crystal; symmetry; system; method; remark; highest Γ-point phonon frequency [cm⁻¹]
Ni3Au; Pm-3m; -; DFT-PBEsol; without LO-TO splitting; 256
FeCoGa; I4mm; -; DFT-PBEsol; without LO-TO splitting; 279
TiIrNi2Ge2; P4mm; -; DFT-HSE06; without LO-TO splitting; 306
CdAl2O4; P21/m; -; SevenNet-l3i5+D3(BJ) (machine-learned potential); without LO-TO splitting; 762
MgSc2Fe; P4/mmm; -; MACE-MPA-0 (machine-learned potential); without LO-TO splitting; 245
MgZnS2; P-4m2; +1.5% biaxial strain in the (001) plane; vdW-DF3-opt2; without LO-TO splitting; 349
C26H18Se2; P-1; -; rVV10; "doubtful: the cell isn't fully relaxed; without LO-TO splitting"; 3127
GaBr2I; P63/mmc; -; DFT-PBEsol; "doubtful: it relaxed to a cell whose proportions differ from the given one's by over 8%; without LO-TO splitting"; 202